Simulation summary

formula; symmetry; functional; remark; result
HfRhAl5; P4/mmm; DFT-r2SCAN; -; "colour parameter L* 77; color coordinate a* 0.00; b* coordinate in CIELAB colour space 3; CIELAB chroma 3"
filled skutterudite Os4PrP12; -; DFT-r2SCAN; metallic, and in good metals electrons carry most of the heat; "K/μ 1.55; longitudinal acoustic velocity 6.62 km s⁻¹; shear sound velocity 3.90 km s⁻¹; Debye-averaged speed of sound 4.32 km s⁻¹; Debye temperature (Θ_D) 514 K; minimum lattice contribution to the thermal conductivity 1.3 W/(m·K)"
Al3Y2Ge; Pmm2; DFT-r2SCAN; -; "germanium 4p occupation number per atom 3.1; mean energy of the filled germanium 4p states measured from the Fermi level -3.32 eV"
Sn4CaSr; F-43m; DFT-r2SCAN; -; "modulus of rigidity (G) 24.1 GPa; Young's modulus E 60.8 GPa; negative ratio of transverse to axial strain 0.26; D_calc 5.65 g/cm³; bulk modulus 42.5 GPa; elastic anisotropy (universal index) 0.09"
InGaThBr6; P-31c; DFT-HSE06; -; "computed minimum vertical gap between the valence and conduction bands 3.71 eV; computed band gap with SOC 3.42 eV; computed lowest direct bandgap including spin-orbit interaction 3.65 eV"
Sc3Te4; Cmmm; r2SCAN+rVV10; -; "Re ε_r at 633 nm wavelength 10; ε″(633 nm) 7.4"
OsCoSr2O6; P-1; r2SCAN+U; -; "Sr-4d N(E_F) per eV per Sr atom 0.024; Co-3d N(E_F) per eV per Co atom 0.10; Os-5d N(E_F) per eV per Os atom 0.65; O-2p N(E_F) per eV per O atom 0.11"
CuSbTe; P213; DFT-r2SCAN; -; "Cu-3d N(E_F) per eV per Cu atom 0.19; Sb-5s N(E_F) per eV per Sb atom 0.020; Sb-5p N(E_F) per eV per Sb atom 0.87; Te-5s N(E_F) per eV per Te atom 0.038; Te-5p N(E_F) per eV per Te atom 0.31"